DFT results

r²SCAN gives Y4AlN3 (P63/mmc) a first-step copper uptake by weight of starting material of 15.0 %.